Relaxed structures from a DFT study of randomly placed Ge atoms on Al sites in RuAl (Pm-3m); 11.8 per 100 lattice sites, or 24% of the Al sites

They can include metastable forms, forms that only their symmetry keeps from distorting, and reference structures, such as a clean host or a free molecule. Many lattices were held, and may come from another functional. Learned potentials proposed many of the starting structures, and made any amorphous part.

A periodic cell (81 Al, 25 Ge and 106 Ru atoms), relaxed in PBEsol with the lattice free:
212
Lattice="-0.0016 -11.9098 5.9573 2.9794 -5.9575 -11.9203 14.9057 2.9808 2.9811" pbc="T T T"
Al 4.465 -7.454 -10.478
Al 10.435 -4.463 -10.396
Ru 8.959 -5.967 -8.965
Ru 11.913 -5.972 -8.957
Ru 2.978 -8.948 -8.931
Ru 5.934 -8.91 -8.929
Ru 2.995 -5.958 -8.901
Ru 5.94 -5.972 -8.924
Al 4.501 -10.468 -7.493
Al 7.413 -10.42 -7.455
Al 13.375 -7.45 -7.461
Al 7.491 -7.447 -7.496
Al 4.51 -4.467 -7.472
Al 7.46 -4.466 -7.492
Al 13.413 -4.472 -7.459
Al 4.505 -13.398 -7.449
Ge 4.47 -7.438 -7.448
Al 10.431 -7.403 -7.411
Al 10.421 -4.461 -7.447
Al 16.397 -4.426 -7.405
Ru 5.961 -14.895 -5.958
Ru 2.939 -11.9 -5.96
Ru 8.969 -11.923 -5.966
Ru 11.93 -8.975 -5.977
Ru 3.006 -8.927 -5.975
Ru 5.941 -8.909 -5.957
Ru 8.937 -8.934 -5.979
Ru 14.923 -6.002 -5.977
Ru 11.93 -5.946 -5.974
Ru 2.975 -3.034 -5.96
Ru 11.915 -2.971 -5.951
Ru 2.943 -14.854 -5.944
Ru 5.944 -11.882 -5.94
Ru 11.91 -11.907 -5.943
Ru 14.923 -8.931 -5.918
Ru 17.825 -8.907 -5.949
Ru 2.95 -5.953 -5.943
Ru 5.97 -5.962 -5.93
Ru 8.896 -5.959 -5.935
Ru 5.976 -2.983 -5.914
Ru 8.914 -2.957 -5.909
Ru 14.894 -2.959 -5.949
Al 4.466 -16.372 -4.467
Al 7.447 -16.378 -4.47
Al 4.501 -13.434 -4.508
Al 7.414 -13.391 -4.471
Ge 10.431 -13.397 -4.475
Al 13.45 -13.434 -4.469
Al 7.494 -10.463 -4.469
Ge 16.443 -10.463 -4.516
Ge 4.472 -10.421 -4.476
Al 10.392 -10.38 -4.474
Ge 13.362 -10.421 -4.474
Ge 7.46 -7.503 -4.473
Al 10.472 -7.447 -4.477
Al 13.373 -7.413 -4.473
Ge 4.469 -4.475 -4.521
Ge 7.492 -4.463 -4.464
Al 10.465 -4.512 -4.473
Al 13.418 -4.461 -4.464
Al 16.353 -4.47 -4.512
Ge 10.477 -1.488 -4.468
Al 13.414 -1.49 -4.463
Ge 16.392 -1.494 -4.518
Al 4.473 -7.436 -4.433
Ge 16.394 -7.393 -4.424
Ge 1.442 -4.409 -4.413
Ru 2.959 -14.868 -2.955
Ru 5.946 -14.866 -2.951
Ru 8.946 -14.872 -3.005
Ru 11.915 -14.865 -2.993
Ru 14.903 -14.909 -2.987
Ru 3.012 -11.924 -3.005
Ru 5.921 -11.897 -2.971
Ru 8.981 -11.907 -2.972
Ru 11.91 -11.903 -2.999
Ru 14.908 -11.849 -2.99
Ru 11.932 -8.962 -2.973
Ru 14.935 -8.975 -3.036
Ru 2.98 -8.94 -3.017
Ru 5.975 -8.934 -3.017
Ru 8.943 -8.923 -2.966
Ru 8.899 -5.969 -3.01
Ru 11.929 -5.957 -2.971
Ru 14.921 -5.953 -2.98
Ru 2.966 -5.923 -3.027
Ru 5.961 -5.901 -3.009
Ru 3.031 -3.019 -2.974
Ru 5.932 -3.005 -2.984
Ru 8.932 -2.952 -3.033
Ru 11.898 -2.972 -2.988
Ru 14.969 -2.969 -2.949
Ge 4.469 -13.408 -1.487
Al 7.493 -13.393 -1.528
Al 10.43 -13.442 -1.487
Al 13.41 -13.39 -1.495
Al 16.39 -13.432 -1.529
Al 1.493 -10.424 -1.5
Al 4.472 -10.379 -1.455
Al 7.419 -10.427 -1.491
Ge 10.43 -10.423 -1.491
Al 13.412 -10.424 -1.456
Al 4.468 -7.484 -1.504
Al 16.356 -7.45 -1.461
Al 1.49 -7.442 -1.453
Al 7.446 -7.44 -1.453
Al 10.435 -7.402 -1.499
Al 13.42 -7.447 -1.495
Ge 4.476 -4.52 -1.451
Al 7.497 -4.46 -1.45
Al 10.419 -4.464 -1.493
Al 13.376 -4.458 -1.491
Ge 16.397 -4.514 -1.489
Al 1.492 -1.494 -1.491
Al 7.491 -1.533 -1.494
Al 13.374 -1.49 -1.527
Ge 4.476 -1.437 -1.491
Ge 16.394 -10.418 -1.441
Al 1.485 -4.464 -1.447
Al 10.438 -1.48 -1.443
Ru 5.964 -11.953 -0.01
Ru 3 -11.93 -0.031
Ru 8.964 -11.927 0.018
Ru 11.889 -11.902 -0.009
Ru 14.926 -11.916 -0.006
Ru 8.965 -8.95 -0.028
Ru 2.971 -8.934 0.004
Ru 5.963 -8.925 0.005
Ru 11.907 -8.939 -0.019
Ru 14.91 -8.942 -0.017
Ru 2.993 -5.953 -0.013
Ru 8.953 -5.961 0.005
Ru 11.922 -5.957 0.003
Ru 5.942 -5.95 -0.018
Ru 14.914 -5.929 -0.011
Ru 3.022 -2.973 -0.043
Ru 8.938 -2.959 0.027
Ru 11.931 -2.973 0.016
Ru 14.932 -2.977 -0.018
Ru 5.935 -2.949 -0.022
Ru 0.001 -0.007 -0.005
Ru 2.994 -0.006 -0.006
Ru 5.982 -0.009 -0.018
Ru 8.914 0.014 -0.012
Ru 11.964 0.018 0.039
Ru 14.883 0.003 0.026
Al 7.456 -10.387 1.446
Al 7.445 -4.507 1.444
Ge 13.421 -1.539 1.435
Al 1.491 -13.363 1.489
Al 4.431 -13.369 1.489
Ge 7.409 -13.347 1.495
Al 1.493 -10.433 1.487
Al 4.473 -10.43 1.486
Al 10.434 -10.379 1.527
Al 13.411 -10.423 1.488
Al 16.356 -10.381 1.526
Al 1.475 -7.437 1.49
Al 4.477 -7.449 1.491
Al 7.456 -7.445 1.495
Al 10.423 -7.448 1.492
Al 13.416 -7.443 1.478
Al 1.528 -4.46 1.479
Al 4.47 -4.457 1.53
Al 10.435 -4.461 1.498
Al 13.414 -4.502 1.496
Al 4.44 -1.487 1.526
Ge 7.449 -1.489 1.481
Al 10.436 -1.476 1.495
Al 10.395 1.488 1.489
Ge 13.416 1.548 1.497
Ru 2.99 -11.923 2.993
Ru 5.981 -11.918 3.001
Ru 8.932 -11.924 2.96
Ru 11.906 -11.918 2.963
Ru 14.941 -11.945 2.976
Ru 5.971 -8.959 2.99
Ru 8.931 -8.952 3.003
Ru 2.975 -8.933 2.966
Ru 11.928 -8.916 2.982
Ru 14.896 -8.918 2.979
Ru 2.983 -5.969 2.965
Ru 11.915 -5.966 2.977
Ru 14.911 -5.963 2.98
Ru 5.965 -5.937 2.996
Ru 8.934 -5.936 2.998
Ru 6.006 -2.982 2.97
Ru 8.903 -2.979 2.979
Ru 11.951 -2.936 2.987
Ru 14.875 -2.942 2.989
Ru 11.976 -0.006 2.966
Ru 14.848 -0.008 2.966
Al 13.422 -10.424 4.422
Al 7.448 -7.443 4.429
Al 10.473 -4.455 4.429
Al 13.409 -4.505 4.433
Al 1.484 -10.417 4.474
Al 4.437 -10.38 4.472
Ge 7.454 -10.421 4.466
Al 10.472 -10.424 4.474
Al 4.469 -7.444 4.472
Al 10.429 -7.441 4.476
Al 13.411 -7.434 4.483
Ge 7.448 -4.47 4.469
Ge 13.413 -1.483 4.477
Ru 5.988 -8.93 5.963
Ru 8.914 -8.925 5.951
Ru 11.934 -8.942 5.961
Ru 14.894 -8.942 5.967
Ru 11.901 -5.919 5.991
Ru 14.906 -5.947 5.967
Al 13.411 -7.436 7.454

A periodic cell (81 Al, 25 Ge and 106 Ru atoms), relaxed in PBEsol with the lattice free:
212
Lattice="-2.9817 5.9633 -11.9145 2.9812 -11.9245 -5.9562 -14.9006 -2.9794 -0.0009" pbc="T T T"
Al -13.414 -7.445 -16.378
Al -10.437 -7.441 -16.423
Al -7.448 -7.444 -16.379
Ge -4.467 -4.476 -16.434
Al -1.455 -4.472 -16.386
Al -4.462 -7.487 -16.342
Al -7.498 -4.465 -16.331
Ru -11.915 -8.919 -14.888
Ru -8.949 -8.924 -14.882
Ru -8.978 -5.973 -14.875
Ru -0.021 -5.981 -14.884
Ru -14.899 -5.946 -14.884
Ru -5.918 -5.917 -14.911
Ru -3.001 -5.933 -14.878
Ru -14.88 -2.973 -14.888
Ru -5.948 -2.992 -14.883
Ru -3.021 -3.026 -14.9
Ru -11.897 -5.943 -14.833
Ru -11.903 -2.979 -14.844
Ru -8.955 -2.944 -14.839
Al -10.425 -10.472 -13.406
Al -13.371 -10.426 -13.405
Al -13.452 -7.488 -13.402
Ge -10.435 -7.503 -13.402
Al -4.507 -7.492 -13.402
Ge -1.499 -7.451 -13.403
Al -7.407 -7.442 -13.41
Ge -13.46 -4.471 -13.448
Ge -10.384 -4.466 -13.398
Al -7.454 -4.513 -13.404
Ge -4.478 -4.469 -13.355
Al -1.455 -4.431 -13.401
Al -16.387 -1.489 -13.403
Ge -7.396 -1.487 -13.414
Al -4.431 -1.454 -13.404
Al -1.535 -1.492 -13.403
Al -13.449 -1.447 -13.407
Ge -10.484 -1.433 -13.399
Al -7.448 1.491 -13.403
Al -4.475 1.45 -13.363
Ru -2.976 -5.969 -11.955
Ru -8.957 -2.953 -11.962
Ru -5.961 3.022 -11.954
Ru -5.949 -8.959 -11.897
Ru -2.956 -8.958 -11.893
Ru -11.906 -8.921 -11.922
Ru -8.951 -8.922 -11.927
Ru -0.032 -8.938 -11.916
Ru -8.978 -5.976 -11.934
Ru -0.022 -5.985 -11.925
Ru -14.872 -5.937 -11.904
Ru -11.919 -5.923 -11.948
Ru -5.949 -5.949 -11.921
Ru -14.843 -2.993 -11.884
Ru -11.935 -3.01 -11.923
Ru -5.969 -2.974 -11.941
Ru -3.001 -3.007 -11.919
Ru -14.899 -0.015 -11.897
Ru -11.924 -0.027 -11.906
Ru -8.931 -0.03 -11.948
Ru -5.98 -0.014 -11.914
Ru -2.972 0.006 -11.906
Ru -14.91 2.99 -11.915
Ru -11.919 2.976 -11.91
Ru -8.92 3.001 -11.921
Ru -2.99 2.993 -11.934
Al -10.42 -10.435 -10.469
Ge -4.518 -10.438 -10.478
Al -1.524 -1.496 -10.462
Al -13.409 -10.431 -10.426
Al -7.491 -10.394 -10.42
Al -13.413 -7.493 -10.426
Al -10.437 -7.452 -10.384
Al -7.445 -7.465 -10.423
Al -4.468 -7.418 -10.429
Al -1.501 -7.421 -10.385
Ge -13.407 -4.515 -10.431
Al -10.388 -4.466 -10.39
Al -7.457 -4.466 -10.439
Al -4.472 -4.473 -10.386
Al -1.488 -4.468 -10.426
Al -10.393 -1.492 -10.43
Al -7.454 -1.49 -10.383
Al -4.469 -1.491 -10.424
Ge -13.414 -1.447 -10.423
Al -16.399 1.5 -10.429
Al -13.414 1.536 -10.421
Al -10.428 1.486 -10.429
Al -7.447 1.496 -10.429
Al -4.471 1.501 -10.428
Al -1.529 1.49 -10.42
Al -4.478 4.478 -10.428
Ru -3.01 -9.005 -8.963
Ru -0.006 -8.956 -8.96
Ru -11.965 -2.971 -8.955
Ru -14.895 -0.009 -8.964
Ru -11.904 -11.9 -8.916
Ru -8.943 -11.93 -8.929
Ru -5.928 -11.908 -8.947
Ru -11.904 -8.962 -8.917
Ru -8.955 -8.958 -8.909
Ru -5.917 -8.975 -8.926
Ru -8.925 -5.971 -8.945
Ru -5.972 -5.97 -8.937
Ru -2.984 -5.965 -8.938
Ru 0.006 -5.962 -8.94
Ru -14.893 -5.911 -8.902
Ru -11.961 -5.936 -8.942
Ru -14.868 -3.009 -8.938
Ru -8.952 -2.962 -8.914
Ru -5.961 -2.984 -8.94
Ru -2.967 -2.969 -8.921
Ru -11.918 -0.027 -8.94
Ru -8.956 0.002 -8.913
Ru -5.957 0.009 -8.946
Ru -2.957 -0.015 -8.919
Ru -8.95 2.976 -8.948
Ru -5.936 3.001 -8.916
Ru -2.992 3.006 -8.921
Al -10.43 -13.453 -7.452
Al -10.434 -7.402 -7.476
Al -10.394 -4.509 -7.486
Al -7.461 -4.469 -7.479
Al -1.485 -4.51 -7.487
Ge -10.434 -1.498 -7.493
Al -7.447 1.493 -7.483
Al -4.466 1.456 -7.484
Ge -10.428 -10.433 -7.445
Al -7.448 -10.436 -7.447
Ge -4.461 -10.439 -7.399
Al -1.452 -10.392 -7.446
Al 1.487 -10.392 -7.447
Al -13.41 -7.491 -7.444
Al -7.451 -7.457 -7.444
Al -1.498 -7.465 -7.449
Al -4.463 -7.413 -7.447
Al 1.447 -7.45 -7.439
Ge -13.36 -4.47 -7.436
Al -4.471 -4.471 -7.445
Al -13.452 -1.45 -7.412
Al -7.406 -1.479 -7.439
Al -4.51 -1.489 -7.441
Ge -1.536 -1.485 -7.447
Al -10.437 1.532 -7.444
Al -1.488 1.531 -7.449
Ru -11.909 -11.903 -5.972
Ru -8.956 -11.907 -5.975
Ru -5.935 -11.913 -5.97
Ru -2.967 -11.916 -5.968
Ru -0.013 -11.949 -5.974
Ru -5.942 -8.952 -5.978
Ru -2.988 -8.968 -5.953
Ru -11.888 -8.937 -5.958
Ru -8.971 -8.931 -5.952
Ru -14.88 -3.037 -5.99
Ru -11.903 -2.988 -5.958
Ru -5.981 -2.998 -5.952
Ru -2.941 -2.993 -5.961
Ru 0.004 -2.954 -5.966
Ru -14.913 0.009 -5.953
Ru -11.87 -0.046 -5.962
Ru -8.959 -0.028 -5.954
Ru -2.977 0.011 -5.956
Ru -0.005 -8.949 -5.93
Ru -11.936 -5.927 -5.928
Ru -8.957 -5.945 -5.894
Ru -5.983 -5.943 -5.949
Ru -2.963 -5.947 -5.942
Ru -0.02 -5.949 -5.941
Ru -8.985 -2.959 -5.936
Ru -5.953 0.049 -5.912
Al -10.421 -10.471 -4.459
Al -7.45 -10.43 -4.504
Al -13.41 -7.487 -4.476
Ge -10.424 -7.505 -4.461
Al -7.413 -7.494 -4.504
Al -1.495 -7.454 -4.463
Al 1.49 -7.452 -4.461
Al -4.471 -7.449 -4.504
Ge -10.432 -4.47 -4.478
Ge -7.4 -4.469 -4.465
Al -4.465 -4.47 -4.466
Ge -1.494 -4.466 -4.465
Al -13.45 -1.453 -4.474
Al -7.41 -1.49 -4.469
Al -4.466 -1.532 -4.507
Al -1.53 -1.456 -4.468
Ge -4.413 1.485 -4.462
Al -1.451 1.488 -4.466
Ge -13.465 -4.469 -4.422
Ge -10.423 -1.434 -4.412
Ru -8.938 -5.958 -3.013
Ru -5.976 -5.982 -2.957
Ru -2.986 -5.961 -2.984
Ru -11.903 -5.948 -3.037
Ru -0.009 -5.942 -2.996
Ru -14.903 -3.001 -2.976
Ru -11.906 -2.991 -3.045
Ru -8.952 -3.01 -3.035
Ru -5.953 -2.981 -2.977
Ru -2.959 -2.968 -2.954
Ru -0.017 -2.985 -2.994
Ru -5.961 0.035 -2.977
Ru -3.001 -0.031 -2.948
Al -13.366 -4.475 -1.462
Al -10.433 -4.47 -1.455
Al -7.449 -4.436 -1.452
Al -10.427 -1.495 -1.458
Al -7.488 -1.531 -1.497
Ge -4.523 -1.489 -1.497
Ge -1.444 -1.488 -1.491
Ru -0.021 -0.004 -0.018

A periodic cell (81 Al, 25 Ge and 106 Ru atoms), relaxed in PBEsol with the lattice free:
212
Lattice="0.002 -5.9537 11.9068 -8.9451 8.941 5.9571 -11.93 -8.9408 -2.9839" pbc="T T T"
Ge -13.37 -7.5 -1.494
Al -10.402 -7.491 -1.45
Ru -14.881 -5.978 -0.056
Ru -11.949 -8.942 -0.012
Ru -11.94 -5.913 -0.037
Ru -8.977 -5.925 0.004
Ru -8.982 -3.001 -0.001
Ru -5.969 -2.96 -0.002
Al -10.441 -7.481 1.444
Al -16.36 -4.481 1.438
Al -7.419 -4.471 1.444
Al -13.419 -7.439 1.483
Al -13.461 -4.478 1.53
Ge -10.441 -4.476 1.485
Al -4.51 -4.474 1.484
Al -13.414 -1.492 1.48
Al -7.461 -1.533 1.49
Al -4.471 -1.529 1.484
Al -1.49 -1.492 1.478
Al -10.44 -1.45 1.485
Ge -4.477 1.496 1.536
Ru -17.904 0.006 2.946
Ru -5.97 0.025 2.939
Ru -11.939 -8.909 3
Ru -8.947 -8.927 2.977
Ru -14.937 -5.979 3.022
Ru -11.889 -5.966 2.992
Ru -8.986 -5.919 3.002
Ru -5.986 -5.943 2.983
Ru -17.888 -2.999 2.971
Ru -14.932 -2.982 2.978
Ru -11.898 -3.003 2.953
Ru -8.957 -3.036 2.995
Ru -5.978 -2.982 3
Ru -2.977 -2.984 2.955
Ru -14.898 0.009 2.996
Ru -11.95 0.012 2.997
Ru -8.927 0.014 2.955
Ru -2.982 0.02 2.955
Ru -8.925 2.993 3.004
Ru -5.989 2.961 2.965
Al -10.434 -1.453 4.421
Ge -10.486 4.465 4.411
Al -13.412 -10.474 4.462
Al -10.434 -10.427 4.462
Ge -10.383 -7.495 4.457
Al -7.416 -7.484 4.464
Ge -13.42 -7.442 4.453
Ge -7.417 -4.465 4.466
Al -4.429 -4.474 4.462
Ge -16.402 -4.414 4.461
Al -13.416 -4.429 4.46
Ge -10.488 -4.419 4.515
Al -19.385 -1.496 4.456
Al -13.418 -1.534 4.463
Al -7.461 -1.452 4.46
Al -4.473 -1.479 4.46
Al -1.492 -1.487 4.471
Al -16.404 -1.447 4.461
Al -16.444 1.497 4.457
Ge -13.409 1.492 4.47
Al -10.4 1.453 4.467
Al -7.457 1.457 4.517
Al -4.469 1.494 4.461
Al -13.458 4.51 4.504
Ge -7.398 4.468 4.47
Ru -14.906 -8.903 5.917
Ru -11.938 -8.902 5.925
Ru -8.947 -8.92 5.946
Ru -14.937 -5.979 5.895
Ru -11.915 -5.987 5.898
Ru -8.959 -5.934 5.897
Ru -5.987 -5.94 5.945
Ru -14.929 -2.988 5.943
Ru -8.957 -2.992 5.944
Ru -5.979 -2.99 5.933
Ru -14.891 0.026 5.936
Ru -14.894 2.944 5.935
Ru -11.911 2.996 5.935
Ru -8.963 3.045 5.93
Ru -8.968 5.917 5.932
Ru -11.894 -11.948 5.955
Ru -17.89 -2.997 5.959
Ru -11.898 -2.958 5.975
Ru -2.988 -2.958 5.955
Ru -17.878 -0.013 5.959
Ru -11.939 -0.004 5.956
Ru -8.964 -0.027 5.984
Ru -5.947 0.015 5.961
Ru -2.977 0.027 5.978
Ru -5.939 3 5.969
Ru -11.882 5.931 5.957
Al -13.417 -10.43 7.394
Al -10.443 -10.385 7.396
Al -7.454 -7.439 7.433
Al -4.475 -7.403 7.435
Al -13.42 -4.478 7.384
Al -4.475 -4.465 7.399
Al -1.529 -4.468 7.438
Al -19.387 -1.451 7.445
Al -16.395 -1.495 7.444
Al -13.458 -1.485 7.443
Ge -10.443 -1.489 7.445
Al -7.412 -1.488 7.406
Al -4.475 -1.526 7.448
Ge -4.53 1.441 7.448
Al -16.41 1.503 7.441
Al -10.432 1.499 7.398
Al -7.501 1.5 7.442
Al -7.456 4.473 7.445
Al -16.4 -7.441 7.477
Al -13.419 -7.444 7.473
Al -10.444 -7.446 7.475
Al -16.36 -4.472 7.478
Al -10.434 -4.507 7.477
Al -7.456 -4.46 7.483
Al -13.412 1.497 7.485
Ge -10.439 4.47 7.492
Ru -11.928 -14.873 8.915
Ru -8.973 -11.919 8.917
Ru -14.898 -8.949 8.929
Ru -8.946 -8.938 8.944
Ru -5.953 -8.944 8.895
Ru -8.944 -5.969 8.916
Ru -2.997 -5.95 8.942
Ru -17.928 -5.923 8.924
Ru -14.894 -5.946 8.939
Ru -11.949 -5.935 8.936
Ru -5.945 -5.949 8.944
Ru -20.835 -3.006 8.926
Ru -17.918 -2.999 8.919
Ru -14.888 -2.992 8.949
Ru -11.931 -2.982 8.92
Ru -8.947 -2.921 8.921
Ru -14.92 0 8.918
Ru -11.883 0.011 8.928
Ru -5.972 -0.001 8.936
Ru -11.897 2.975 8.928
Ru -5.93 2.996 8.909
Ru -8.941 5.946 8.935
Ru -11.944 -11.906 8.968
Ru -11.927 -8.975 8.954
Ru -5.968 -2.963 8.978
Ru -2.999 -2.986 8.95
Ru -8.962 -0.011 8.953
Ru -8.962 2.987 8.954
Ge -13.468 -10.381 10.41
Ge -10.386 -10.424 10.363
Al -7.413 -10.426 10.413
Al -13.409 -7.45 10.418
Al -4.464 -7.484 10.421
Al -16.412 -7.441 10.409
Al -10.439 -7.406 10.418
Al -7.449 -7.443 10.421
Ge -19.385 -4.468 10.408
Al -16.401 -4.461 10.42
Ge -13.415 -4.461 10.414
Al -10.393 -4.458 10.416
Al -7.491 -4.504 10.378
Ge -4.472 -4.464 10.376
Al -1.487 -4.463 10.385
Al -16.406 -1.495 10.42
Ge -7.452 -1.487 10.423
Al -4.426 -1.45 10.425
Al -13.41 -1.439 10.376
Al -13.461 1.493 10.418
Ge -10.438 1.493 10.423
Al -7.415 1.503 10.41
Ge -7.449 4.471 10.368
Al -10.481 -1.53 10.463
Al -10.472 4.516 10.463
Ru -11.903 -8.988 11.894
Ru -14.898 -8.934 11.895
Ru -17.919 -5.929 11.902
Ru -14.903 -5.95 11.883
Ru -11.934 -5.941 11.882
Ru -8.927 -5.946 11.926
Ru -5.938 -5.906 11.925
Ru -3.01 -5.908 11.916
Ru -17.915 -3.009 11.913
Ru -14.877 -2.962 11.904
Ru -11.965 -2.979 11.913
Ru -8.899 -2.971 11.906
Ru -5.95 -3.015 11.91
Ru -2.976 -3.013 11.946
Ru -14.893 -0.023 11.937
Ru -11.928 0.015 11.917
Ru -8.952 0.02 11.866
Ru -5.978 -0.014 11.887
Ru -11.904 2.949 11.891
Ru -8.932 2.995 11.892
Al -16.397 -7.432 13.387
Ge -19.386 -4.457 13.445
Al -16.355 -4.465 13.389
Al -13.423 -4.509 13.392
Al -10.475 -4.456 13.397
Ge -7.502 -4.46 13.396
Al -16.441 -1.497 13.397
Ge -13.41 -1.486 13.396
Al -10.394 -1.492 13.355
Al -7.455 -1.443 13.397
Al -4.513 -1.448 13.397
Al -10.42 1.497 13.442
Al -7.457 1.454 13.396
Ru -14.878 -2.974 14.878
Ru -11.945 -2.964 14.894
Ru -11.927 -0.02 14.865
Ru -8.951 -0.022 14.928
Ru -5.969 0.003 14.907
Ru -8.906 3.013 14.877
Al -10.44 1.541 16.374
Al -7.458 1.493 16.377
